DFT results

| formula | space group | case | theory | remark | result | measured |
|---|---|---|---|---|---|---|
| tin(IV) sulfide | I4/m | - | RPBE | doubtful: it includes the strain energy of another functional's geometry | heat of formation -0.2 eV/atom | SnS2 (berndtite, P-3m1): formation enthalpy = -40 kcal/mol |
| NiSi<sub>4</sub>TiZr<sub>2</sub> | Pm | (100) in-plane biaxial strain of -1.5% | DFT-PBE | - | a 5.264 Å; length of lattice vector b 3.700 Å; unit-cell parameter c 6.359 Å; density ρ 5.410 g/cm^3; avg. NN distance r<sub>NN</sub> 2.504 Å; shortest Ni–neighbor distance in the first coordination shell 2.400 Å | - |
| AsCaO<sub>6</sub>V | Cm | (001) in-plane biaxial strain of +1% | DFT-r2SCAN | - | a 10.46 Å; length of lattice vector b 3.746 Å; unit-cell parameter c 6.843 Å; density ρ 3.342 g/cm^3; avg. NN distance r<sub>NN</sub> 1.765 Å; shortest O–neighbor distance in the first coordination shell 1.625 Å | - |
| GeSi6C | Pm | - | DFT (LDA) | - | density of states N(E) averaged over approximately E<sub>F</sub> ± 0.2 eV 0.088 states/eV per atom | - |
| Al | Fm-3m | - | DFT-r2SCAN | - | density of states N(E) averaged over approximately E<sub>F</sub> ± 0.2 eV 0.349 states/eV per atom; mean Fermi speed 15.40 10⁵ m/s; shear modulus (VRH average) 45.03 GPa; isotropic Young's modulus in the Voigt–Reuss–Hill (VRH) scheme 116.2 GPa; C<sub>11</sub> 144.7 GPa; C<sub>12</sub> 66.58 GPa | shear modulus = 25 GPa, Young's modulus = 70 GPa (bulk), C11 = 106.9 GPa (single crystal, 293 K, ultrasonic), C12 = 61 GPa (fcc, single crystal, 298 K) |
| BaMg<sub>4</sub>Si<sub>3</sub> | P4/mmm | - | DFT-PBE | - | density of states N(E) averaged over approximately E<sub>F</sub> ± 0.2 eV 0.170 states/eV per atom | - |
| magnesium zirconate | I4/mcm | - | rigid-ion Morse (force field) | - | atomic volume 13 Å3/atom | - |
| FeAu2Ni | P4/mmm | - | MACE-MPA-0 (machine-learned potential) | not the ground state; without LO-TO splitting | highest phonon wavenumber at q = 0 (without LO–TO splitting) 192 1/cm | - |